Simulation summary

Formula  Symmetry  System  Method  Remark  Result
GaAl3As2Bi2  P3m1  -  DFT-PBEsol  -  atomic volume 27.1 Å³ per atom
Zr6InGa  Pm-3  -  DFT-PBEsol  -  electrical resistivity at 300 K 53.4 μΩ-cm
LaSc2Ga2N5  R-3m  -  PET-OMAD-S (machine-learned potential)  -  atomic volume 11.6 Å³ per atom
Ti2GaB3  Imm2  -  PET-OMat-S (machine-learned potential)  -  formation energy per atom -0.53 eV/atom
TiPtSi  P-62m  -  DFT-PBEsol  -  frequency of the lowest Γ-point optical mode (negative values denote imaginary frequencies) 71.96 1/cm
In3Ga3N4As2  P3m1  -  DFT-PBEsol  -  frequency of the lowest Γ-point optical mode (negative values denote imaginary frequencies) 22.60 1/cm
Ba3Sr  Cmmm  -  PET-OMat-S (machine-learned potential)  -  frequency of the lowest Γ-point optical mode (negative values denote imaginary frequencies) 14.41 1/cm
ZnPbAs2  I-42d  at 2 GPa  DFT-r2SCAN  -  frequency of the lowest Γ-point optical mode (negative values denote imaginary frequencies) 47.08 1/cm
VWCuPt  Pmmm  -  revTPSS  -  formation energy per atom -0.06 eV/atom
Al6P2AsSb3  P3m1  -  DFT (LDA)  -  formation energy per atom -0.32 eV/atom
Zr6AlSn  P4/mmm  -  DFT (LDA)  doubtful: it includes the strain energy of another functional's geometry  formation energy per atom -0.36 eV/atom
AlB3N4  P-4m2  at 3 GPa  DD-r2SCANH  -  calculated direct gap Eg,dir 5.651 eV
NbCoCuAl  F-43m  -  DFT-r2SCAN  without LO-TO splitting  highest phonon wavenumber at q = 0 (without LO–TO splitting) 307 1/cm
Ba4S3Se  Pm-3m  -  DFT-PBEsol  -  bulk modulus K 45 GPa
Y3ZnCd2In6  C2/m  -  HSEsol+SOC  -  atomic volume 22.7 Å³ per atom
MgP2O6  P-31m  -  RPA@r2SCAN  -  formation energy per atom -2.41 eV/atom